First-principles data

formula	symmetry	case	method	remark	result
HfSiO4	I41/amd	B on Si's site next to Ti on Hf's site, charge 0, spin 1/2, about Cs symmetry, nucleus: Ti with 8 O at 1.98 to 2.28 Å, part of the defect, 2.03 Å from the atom with the most spin	r2SCAN on HSE06 geometries	a lower, rearranged state exists	site spin magnetisation (Voronoi-cell integration) -0.038 electrons
rutile tin dioxide	P42/mnm	Zn_Sn-N_O, charge +2, spin 1/2, about C1 symmetry, nucleus: Sn with 6 O at 1.99 to 2.26 Å, 3.17 Å from the atom with the most spin	DFT-HSE06	-	site spin magnetisation (Voronoi-cell integration) 0.011 electrons; atomic s spin population ρ_s (PAW sphere) 0.004 electrons; site-projected net spin of p character (PAW sphere) 0.007 electrons; integrated d spin density inside the atomic PAW sphere 0.004 electrons
magnesium oxide	Fm-3m	Ti_Mg-Ga_Mg, charge 0, spin 1/2, about C2v symmetry, nucleus: Ti with 6 O at 2.05 to 2.34 Å, part of the defect and with the most spin	PBEsol on HSE06 geometries	this charge is never the stable one	site spin magnetisation (Voronoi-cell integration) 0.893 electrons
diamond cubic Si	Fd-3m	interstitial Co, charge 0, spin 1/2, about D3d symmetry, nucleus: Si with 1 Co at 2.33 Å and 4 Si at 2.33 to 2.43 Å, 2.33 Å from the atom with the most spin, mean of 6 alike	DFT-HSE06	not HSE06's ground state	site spin magnetisation (Voronoi-cell integration) -0.023 electrons; atomic s spin population ρ_s (PAW sphere) -0.002 electrons; site-projected net spin of p character (PAW sphere) -0.005 electrons; integrated d spin density inside the atomic PAW sphere -0.002 electrons
monoclinic hafnium oxide	-	Sc_Hf-F_O, charge -1, spin 1/2, on the O site with 3 Hf at a mean 2.08 Å, about C1 symmetry, nucleus: Hf with 7 O at 2.04 to 2.26 Å, 5.67 Å from the atom with the most spin	r2SCAN on HSE06 geometries	-	site spin magnetisation (Voronoi-cell integration) 0.013 electrons
monoclinic zirconia	P21/c	F_i-Nb_Zr, charge -1, spin 1/2, about C1 symmetry, nucleus: Zr with 7 O at 2.06 to 2.24 Å, 3.42 Å from the atom with the most spin	PBEsol on HSE06 geometries	-	site spin magnetisation (Voronoi-cell integration) 0.014 electrons
HZO	Pc	Ti_Hf-Sc_Hf, polar orthorhombic phase, Hf and Zr in alternate (001) planes, charge 0, spin 1/2, about C1 symmetry, nucleus: Zr with 7 O at 2.03 to 2.26 Å, 3.16 Å from the atom with the most spin	DFT-HSE06	a lower, rearranged state exists	site spin magnetisation (Voronoi-cell integration) -0.004 electrons; integrated d spin density inside the atomic PAW sphere -0.003 electrons
zinc-blende InP	F-43m	O on P's site next to a vacancy of In, charge -1, spin 1/2, about Cs symmetry, nucleus: P with 4 In at 2.56 to 2.57 Å, 4.05 Å from the atom with the most spin	DFT-HSE06	-	site spin magnetisation (Voronoi-cell integration) 0.038 electrons; atomic s spin population ρ_s (PAW sphere) 0.002 electrons; site-projected net spin of p character (PAW sphere) 0.022 electrons
cubic gallium phosphide	-	V_P-Mg_Ga, charge -1, spin 1/2, about Cs symmetry, nucleus: P with 4 Ga at 2.35 to 2.38 Å, 5.85 Å from the atom with the most spin, mean of 2 alike	DFT-HSE06	-	site spin magnetisation (Voronoi-cell integration) 0.034 electrons; atomic s spin population ρ_s (PAW sphere) 0.005 electrons; site-projected net spin of p character (PAW sphere) 0.016 electrons; integrated d spin density inside the atomic PAW sphere 0.001 electrons
3C-silicon carbide	F-43m	Co_Si, 3C polytype, charge -1, spin 2, about D2d symmetry, nucleus: Si with 4 C at 1.85 to 1.89 Å, 3.08 Å from the atom with the most spin, mean of 8 alike	r2SCAN on HSE06 geometries	-	site spin magnetisation (Voronoi-cell integration) 0.016 electrons
zinc-blende gallium arsenide	F-43m	H_i-S_As, charge +1, spin 1/2, about C3v symmetry, nucleus: Ga with 4 As at 2.44 to 2.45 Å, 6.78 Å from the atom with the most spin, mean of 3 alike	DD-PBE0 on HSE06 geometries	this charge is never the stable one	site spin magnetisation (Voronoi-cell integration) 0.015 electrons
wurtzite AlN	P63mc	Be on Al's site next to a vacancy of Al, charge -1, spin 3/2, about Cs symmetry, nucleus: Al with 4 N at 1.87 to 1.89 Å, 5.02 Å from the atom with the most spin	r2SCAN on HSE06 geometries	a state with opposed spins is lower; the ground state is unsure	site spin magnetisation (Voronoi-cell integration) 0.002 electrons
alpha-germanium	-	S_Ge-C_Ge, at the measured lattice, charge +1, spin 1/2, about C3v symmetry, nucleus: Ge with 4 Ge at 2.45 Å, 7.49 Å from the atom with the most spin, mean of 3 alike	r2SCAN on HSE06 geometries	-	site spin magnetisation (Voronoi-cell integration) 0.006 electrons
alpha-alumina	R-3c	Mn_Al, charge -1, spin 5/2, about C3 symmetry, nucleus: Mn with 6 O at 1.99 to 2.21 Å, part of the defect and with the most spin	DFT-HSE06	-	site spin magnetisation (Voronoi-cell integration) 4.572 electrons; atomic s spin population ρ_s (PAW sphere) 0.021 electrons; site-projected net spin of p character (PAW sphere) 0.034 electrons; integrated d spin density inside the atomic PAW sphere 4.471 electrons
β-Si3N4	P63/m	Ag on Si's site, charge -2, spin 1/2, about Cs symmetry, nucleus: Ag with 4 N at 2.04 to 2.09 Å, part of the defect and with the most spin	DD-PBE0 on HSE06 geometries	-	site spin magnetisation (Voronoi-cell integration) 0.423 electrons
C-type yttrium oxide	-	V_O-Al_Y, charge +1, spin 1/2, on the Y site with 6 O at a mean 2.28 Å, about C1 symmetry, nucleus: Y with 5 O at 2.21 to 2.37 Å, with the most spin	DD-PBE0 on HSE06 geometries	-	site spin magnetisation (Voronoi-cell integration) 0.237 electrons
wurtzite zinc oxide	P63mc	Re_Zn, charge +2, spin 3/2, about Cs symmetry, nucleus: Re with 5 O at 1.92 to 2.09 Å, part of the defect and with the most spin	r2SCAN on HSE06 geometries	-	site spin magnetisation (Voronoi-cell integration) 2.139 electrons